HISS predicts that an O dangling bond (backed by one Si) with added H near the interface of amorphous SiO2 on monolayer MoS2 (0.5 Å into the amorphous SiO2 from interface 1) (remark: one site in one model; includes a wider rearrangement of the stack; the defect moves or rebonds away from this site; a lower structure may be missing; the same calculation in HSE06 missed its lab check) has a binding energy of H relative to a free H atom (positive if bound), charge state 0 before and after binding of 5.41 eV and a binding energy of H relative to the free atom (positive = bound), Fermi energy at the valence band edge of monolayer MoS₂ of 4.09 eV.

DFT-r2SCAN predicts that a Ga vacancy with added H near the interface of amorphous SiO2 on amorphous InGaZnO4 (model 2) (2.4 Å into the amorphous InGaZnO4 from interface 1) (remark: one site in one model; the defect moves or rebonds away from this site; includes a wider rearrangement of the stack; the carrier is trapped on other atoms nearby; its depth differs with its charge; not checked against measurements) has a binding energy of H relative to a free H atom (positive if bound), charge state -2 before and after binding of 4.55 eV.

DFT-r2SCAN gives O on N's site with added H near the interface of Al2O3 on GaN(0001) (6.2 Å deep in GaN, interface 2, N-face (0001̄) GaN/Al₂O₃) (remark: one site in one model; the passivant doesn't stay bonded at the defect; not checked against measurements) an energy gain upon attaching an isolated hydrogen atom with the electron chemical potential at the VBM of GaN of 2.20 eV, a BE w.r.t. free H atom (positive = bound, midgap EF in GaN) of 1.02 eV and a BE w.r.t. free H atom (positive = bound, EF at GaN CB edge) of 1.27 eV.

DFT-HSE06 predicts that B on Si's site with added H near the interface of pseudomorphic Si0.75Ge0.25 on Si(001) (depth in Si₀.₇₅Ge₀.₂₅ = 7.6 Å, relative to interface 1) (remark: one site in one model; not checked against measurements) has an energy gain upon attaching an isolated hydrogen atom with the electron chemical potential at the VBM of Si₀.₇₅Ge₀.₂₅ of 2.02 eV, a BE w.r.t. free H atom (positive = bound, midgap EF in Si₀.₇₅Ge₀.₂₅) of 1.56 eV and a BE w.r.t. free H atom (positive = bound, EF at Si₀.₇₅Ge₀.₂₅ CB edge) of 1.11 eV.

DFT-r2SCAN predicts that O vacancy with added H near the amorphous HfO₂/amorphous SiO₂ interface (0.3 Å deep in a-HfO₂, measured from interface 1) (remark: one site in one model; its depth differs with its charge; not checked against measurements) has a binding energy of H relative to a free H atom (positive if bound), charge state -1 before and after binding of 3.46 eV and a dissociation energy for release of a free H atom, EF = E_CBM of a-HfO₂ of 3.21 eV.

DFT-HSE06 predicts that P_C + H near the SiO₂/4H-SiC interface on the (112̄0) face (2.1 Å on the 4H-SiC side of interface 1) (remark: one site in one model; its depth differs with its charge; not checked against measurements) has a binding energy of H relative to a free H atom (positive if bound), charge state +1 before and after binding of 1.93 eV.

HSE06+D3(BJ) predicts that an O dangling bond (backed by one Hf) with added H near the interface of amorphous HfO2 on monolayer MoS2 (2.0 Å deep in a-HfO₂, measured from interface 1) (remark: one site in one model; a lower structure may be missing; not checked against measurements) has a binding energy of H relative to a free H atom (positive if bound), charge state 0 before and after binding of 5.33 eV, a binding energy of H relative to the free atom (positive = bound), Fermi energy at the valence band edge of monolayer MoS₂ of 4.39 eV, an energy released on binding a free H atom, Fermi level at the middle of the monolayer MoS₂ band gap of 5.11 eV and a H binding energy vs. the free atom, positive when bound, EF at the 1L-MoS₂ CBM of 4.05 eV.

DFT-HSE06 gives O vacancy with added H near the amorphous Hf₀.₅Zr₀.₅O₂/amorphous SiO₂ interface (1.2 Å deep in a-Hf₀.₅Zr₀.₅O₂, measured from interface 1) (remark: one site in one model; a nearby site is lower; a lower state of another sort isn't counted; a lower structure may be missing; the passivant doesn't stay bonded at the defect; includes a wider rearrangement of the stack; not checked against measurements) a detachment energy of hydrogen as a free atom when the Fermi level lies at the valence band edge of amorphous Hf₀.₅Zr₀.₅O₂ of 5.83 eV and a dissociation energy for release of a free H atom, EF at midgap of a-Hf₀.₅Zr₀.₅O₂ of 3.17 eV.

HISS gives a Si dangling bond (backed by two Si and one Ge) with added H near the interface of SiO2 on Si0.5Ge0.5(001) strained to Si (depth in Si₀.₅Ge₀.₅ = 0.8 Å, relative to interface 2) (remark: one site in one model; a lower structure may be missing; the same calculation in HSE06 missed its lab check) a binding energy of H relative to a free H atom (positive if bound), charge state 0 before and after binding of 3.45 eV, an energy gain upon attaching an isolated hydrogen atom with the electron chemical potential at the VBM of Si₀.₅Ge₀.₅ of 3.45 eV, a BE w.r.t. free H atom (positive = bound, midgap EF in Si₀.₅Ge₀.₅) of 3.45 eV and a BE w.r.t. free H atom (positive = bound, EF at Si₀.₅Ge₀.₅ CB edge) of 3.18 eV.

DFT-r2SCAN gives O-site C with added H close to the a-HfO₂/a-InGa₃Zn₂O₈ interface (6.8 Å deep in a-InGa₃Zn₂O₈, measured from interface 2) (remark: one site in one model; includes a wider rearrangement of the stack; not checked against measurements) a binding energy of H relative to a free H atom (positive if bound), charge state +2 before and after binding of 2.07 eV, a binding energy of H relative to a free H atom (positive if bound), charge state +1 before and after binding of 4.04 eV, a binding energy of H relative to a free H atom (positive if bound), charge state 0 before and after binding of 3.20 eV and a binding energy of H relative to a free H atom (positive if bound), charge state -1 before and after binding of 4.17 eV.

HISS gives a near-interface V_O–H complex for SiO₂ on Si₀.₇₅Ge₀.₂₅(110) pseudomorphically strained to Si (0.3 Å deep in a-SiO₂, measured from interface 1) (remark: one site in one model; includes a wider rearrangement of the stack; not checked against measurements) a binding energy of H relative to a free H atom (positive if bound), charge state -1 before and after binding of 3.22 eV.

r²SCAN+rVV10 gives an O dangling bond (backed by three Hf) with added H near the interface of amorphous HfO2 on monolayer WS2 (1.5 Å into the amorphous HfO2 from interface 2) (remark: one site in one model; a lower structure may be missing; not checked against measurements) a binding energy of H relative to a free H atom (positive if bound), charge state 0 before and after binding of 4.82 eV, a binding energy of H relative to the free atom (positive = bound), Fermi energy at the valence band edge of monolayer WS₂ of 4.57 eV, an energy released on binding a free H atom, Fermi level at the middle of the monolayer WS₂ band gap of 3.71 eV and a H binding energy vs. the free atom, positive when bound, EF at the 1L-WS₂ CBM of 2.86 eV.

DFT-HSE06 gives a Si dangling bond (backed by three N) after H addition, near the interface of Si₃N₄ on the polar faces of GaN (N-face (0001̄) GaN/a-Si₃N₄ interface 2, 5.1 Å into the Si₃N₄) (remark: one site in one model; a lower structure may be missing; a form with H as a separate proton is probably lower; not checked against measurements) a binding energy of H relative to a free H atom (positive if bound), charge state 0 before and after binding of 4.00 eV and an energy gain upon attaching an isolated hydrogen atom with the electron chemical potential at the VBM of GaN of 2.40 eV.

HISS predicts that an O vacancy with added H near the interface of amorphous Al₂O₃ on β-Ga₂O₃(2̄01) (1.4 Å deep in a-Al₂O₃, measured from interface 1) (remark: one site in one model; a lower structure may be missing; the passivant doesn't stay bonded at the defect; its depth differs with its charge; not checked against measurements) has a binding energy (positive if bound) relative to a free H atom (Fermi level at the VBM of β-Ga2O3) of 6.88 eV and a binding energy (positive if bound) relative to a free H atom (Fermi level at mid-gap of β-Ga2O3) of 4.20 eV.

DFT-r2SCAN gives a Ge DB (back bonds: 2 Ge, 1 O) + H near the GeO₂/Ge(001) interface (d_int = 0.8 Å (in Ge, from interface #1)) (remark: one site in one model; a lower structure may be missing; not checked against measurements) a binding energy of H relative to a free H atom (positive if bound), charge state 0 before and after binding of 2.97 eV, a H detachment energy to a free atom (electron chemical potential at the Ge valence band top, positive if bound) of 2.97 eV, a dissociation energy to release a free H atom with the Fermi level at midgap of Ge (positive if bound) of 2.89 eV and a binding energy Eb with respect to a free H atom (EF at the Ge CBM, Eb > 0 if bound) of 2.76 eV.

HISS predicts that O-site C with added H close to the a-HfO₂/a-InGaZnO₄ interface (6.7 Å deep in a-InGaZnO₄, measured from interface 1) (remark: one site in one model; includes a wider rearrangement of the stack; an unsure charge correction; the passivant doesn't stay bonded at the defect; a nearby site is lower; a lower state of another sort isn't counted; not checked against measurements) has a detachment energy of hydrogen as a free atom when the Fermi level lies at the valence band edge of amorphous InGaZnO₄ of 5.00 eV and a dissociation energy for release of a free H atom, EF at midgap of a-InGaZnO₄ of 3.23 eV.